First-principles data

HfN(110)/FE-Hf0.5Zr0.5O2(001) (Pca2_1)/HfN(110) junction at zero bias (short circuit), 8 cation planes thick, ordered alloy, rock-salt HfN strained to fit the film, abrupt single-domain model, polarization counted from cubic fluorite, at the interface that the polarization points away from by r2SCAN+rVV10 (remark: not checked against measurements; the electrode is strained by up to 5.1%; the film reconstructed here) => interface distance d from the film's terminal cations to the electrode's first atomic layer 2.89 angstrom, buckling of the first electrode layer 0.35 angstrom, area-normalized Bader charge of the adjacent half-electrode 3.29 e/nm², avg. Bader charge, outermost film O -1.37 e, largest outward offset of the film's O from its terminal cation layer 1.41 angstrom